Q: What does r²SCAN+rVV10 give for Ba2BiCl (R-3m)?
A: The highest ²⁰⁹Bi NQR frequency is 30.0 MHz.

Task: estimate the r²SCAN+rVV10 result for Ca2BiBr (R-3m).
Answer: highest ²⁰⁹Bi NQR frequency 26.1 MHz